PtAl2 [Fm-3m], (221) surface, outer planes as cut: Pt/Al2/Pt/Al2 at depths of 0.0/0.5/1.0/1.5 Å; r2SCAN+rVV10//rev-vdW-DF2 (remark: not checked against measurements); E_surf (at mid-range chemical potentials) 1.92 J m⁻²
gas-phase reaction Ni(EtCp)2 → Ni(EtCp)(CH3) + cyclo[C(CH2)CHCHCHCH]; PBE0-D3(BJ) (remark: not checked against measurements); molar enthalpy of reaction at 298 K 259.9 kJ mol⁻¹; ΔS_rxn (298 K, 1 bar) 200 J/(mol K)
the aqueous conversion of [VOCl(H2O)4]⁺ (distorted octahedral, doublet) to [VOCl(H2O)3]⁺ (square pyramidal, doublet), balanced by liquid water; PBE0-D3(BJ)/SMD//B3LYP-D4 with no outer waters (remark: not checked against measurements); standard Gibbs energy change (ΔG°, 25 °C) 8.4 kJ mol⁻¹
monoclinic (P21/c) Hf0.25Zr0.75O2 with Gd on 12.5% of the cation sites and compensating vacancies on 3.12% of the O sites, stress-free, one quasi-random Zr21Hf7Gd4O62 cell; r2SCAN+rVV10 (remark: not checked against measurements); smallest pseudocubic lattice constant 5.175 angstrom; intermediate edge length of the pseudocubic cell 5.239 angstrom; max(apc, bpc, cpc) 5.324 angstrom
zircon-type HfO4Si, oxygen–silicon divacancy, in the q = -2 charge state; r²SCAN (remark: such values missed their lab check); O 1s binding energy shift relative to defect-free bulk in the initial-state approximation (single atom 2.0 Å from the defect centre) -2.00 eV; initial-state contribution to the O 1s XPS binding-energy shift from the pristine crystal, averaged over 2 atoms 2.2 Å from the defect centre -2.48 eV; mean O 1s BE shift vs. defect-free bulk in the initial-state approximation (2 atoms 3.0 Å from the defect centre, lower-valued of 2 groups at this distance) -0.52 eV; O 1s BE(defective) − BE(pristine), initial state only, 3-atom mean for the higher-valued of 2 kinds of site at 3.0 Å from the defect centre -0.15 eV; Si 2p binding energy shift relative to defect-free bulk in the initial-state approximation (single atom 3.3 Å from the defect centre) -0.38 eV; O 1s binding energy shift relative to defect-free bulk in the initial-state approximation (single atom 3.5 Å from the defect centre) -0.62 eV
alpha-Al2O3 [R-3c], Sb on Al's site, net spin 1 μB at charge -3 and 0 μB at charge -4, in a metastable form at charge -4; HISS (remark: one charge is never the lowest (negative U); an unsure charge correction; such values missed their lab check); Franck–Condon relaxation energy in charge state -3 after a vertical transition from charge state -4 1.72 eV; S (q = -3, from the q = -4 geometry) 42; effective phonon energy ħΩ in charge state -3, along the -3/-4 configuration coordinate 35 meV; Franck–Condon relaxation energy in charge state -4 after a vertical transition from charge state -3 1.78 eV; S (q = -4, from the q = -3 geometry) 40; effective phonon energy ħΩ in charge state -4, along the -3/-4 configuration coordinate 38 meV
the reaction SiH3N(CH3)2* → SiH2N(CH3)2* + H* on Ni/Si-terminated NiSi(111) precovered with 1.7 CH2CHCH2 per nm², 1.16 nm² cell; rev-vdW-DF2 (remark: this method missed its lab check on clean surfaces' barriers); transition-state energy relative to the gas-phase reactant -0.87 eV
formation of [Ru(C5H10NO2S)(H2O)3]²⁺ and 3 H2O from [Ru(H2O)6]³⁺ and C5H10NO2S⁻ in aqueous solution, ligand, in any protonation state: L-methioninate; r2SCAN-D4/SMD//B3LYP-D4 with 12 explicit outer waters (remark: the same calculation in ωB97M-V/SMD missed its lab check; the method's mean absolute error on like measurements is 1.9 log units); log K for binding at 25 °C 22.5
the aqueous oxidation of the Si-H bond of Si(BH3⁻)(SiH3)(OH)-H (a cluster model of silicon with boron) by HO2⁻, 3 further explicit waters, etchant at 1 mol/L, multistep oxidation; LC-ωPBE-D3(BJ)/SMD//B3LYP-D4 (remark: this method missed its lab check; continuum solvation is poor at so high a charge); Gibbs free energy barrier at 25 °C (largest rise from the reactants or any preceding minimum) 116.7 kJ mol⁻¹; log10 k (Eyring, per bond, k in s⁻¹, 25 °C, 1 M etchant) -7.7
BN [F-43m], C at the N position, most favourable atomic arrangement for each defect charge; DD-r2SCAN (remark: not checked against measurements); lowest principal elastic dipole moment at charge +1 and EF = Ev (positive sign: defect expands the lattice) 8.4 eV; intermediate principal component of the defect elastic dipole in charge state +1, Fermi energy at the valence-band maximum, positive for a defect that expands the host 8.4 eV; P1 in the +1 charge state for EF = Ev (elastic dipole principal values ordered P1 ≥ P2 ≥ P3, positive for dilatation of the crystal) 9.3 eV
Si(100)-(2×1) slab with one OH at the same end of every dimer in a row and one H at the opposite end, C atom (in C4H8O; bonded to 2 H and 2 C; one of 2 alike) of reacted butanal (inserted into a surface Si-Si bond), coverage = 0.85/nm2; PBEsol ΔSCF on r2SCAN+rVV10 geometries (remark: not checked against measurements; other products may be lower); core-level C 1s binding-energy shift (relative to C bonded to 2 H and 2 C in gaseous butanal, 1.52 and 1.52 Å from its heavy neighbours) -1.44 eV
aqueous conversion of [Cu(HPO4)(H2O)4] (square pyramidal, doublet, ligand bound by 1 phosphoryl O, protonated at phosphoryl O) to [Cu(HPO4)(H2O)3] (square pyramidal, doublet, ligand bound by 2 phosphoryl O, protonated at phosphoryl O), balanced by liquid water; ligand, in any protonation state: phosphate; ωB97M-V/SMD//B3LYP-D4 with no outer waters (remark: not checked against measurements); standard Gibbs energy change (ΔG°, 25 °C) 0.2 kJ mol⁻¹